DFT results

We ran HSE06-D3//r2SCAN+rVV10 on Hf(NEtMe)4 adsorbed on α-quartz SiO2(0001) with 9.7 geminal silanols per nm² (coverage 0.70 per nm², reacted: HfC12H33N4 (with H from the surface, on O), 1 C-H bond opened and 1 N-H bond formed) (remark: the same calculation in r2SCAN+rVV10 missed its lab check; other products may be lower) and found that its reaction energy for chemisorption from the gas, with reaction at the surface (negative = exothermic) is -1.90 eV.